Simulation summary

According to r²SCAN+rVV10, Th2N2Te in I4/mmm, tetragonal has a density ρ of 9.42 g/cm^3 and a cohesive energy per atom of 7.11 eV/atom. Experimentally, it has a density of 9.44 g/cm³ (U2N2Sb type, X-ray density, X-ray diffraction).
At the r²SCAN+rVV10 level, NbCsTe3 in P6_3/mmc, hexagonal shows a density ρ of 5.69 g/cm^3, an energy above the lowest-energy combination of other phases of 4 meV atom⁻¹, a cohesive energy per atom of 3.78 eV/atom and a DOS at EF of 0.43 per eV per atom.
According to PBE, PdMg2Eu in Cmcm, orthorhombic has an enthalpy of formation of -0.5 eV/atom.
According to r²SCAN, Hf2Si2AsSe in P4/nmm, tetragonal (no spin) has a modulus of elasticity in shear of 78 GPa and a Young's modulus E of 192 GPa.
At the r²SCAN level, tetragonal Ti2MgO4 shows a magnetic moment of 0.0 μB per atom.
At the r²SCAN level, Bi5La10I2 in Cm, monoclinic shows a cell volume per atom of 33 A^3/atom.
According to r²SCAN+rVV10, SnLu2Te4 in P6_3/mmc, hexagonal has a calculated smallest valence-to-conduction band separation at the same k-point of 1.44 eV.
At the HSE06 level, Au2HgSe2 in C2/c, monoclinic shows a magnetic moment of 0.0 μB per atom.